LiSr3SbO6 [R-3c] | r²SCAN | magnitude of e²qQ/h at the Sr site: 32.3 MHz | Sr NQR frequency ν_NQR (highest line): 5.17 MHz | electric field gradient Vzz at Sb: -0.49 ×10²¹ V/m² | (Vxx − Vyy)/Vzz at the Sb site: 0.00 | magnitude of e²qQ/h at the Sb site: 6.42 MHz | Sb NQR frequency ν_NQR (highest line): 1.93 MHz
NaC2O3N2H3 [P21/m] | r2SCAN shifted to the HSE06 gap | calculated absorption onset energy minus bandgap: 0.00 eV | optical absorption edge at 10 μm⁻¹ (direct transitions only): 3.21 eV | linear absorption coefficient (direct transitions, 589 nm): 0.00 per μm | η_max of an ideal 0.5 μm thick solar cell (direct transitions only): 3.1 %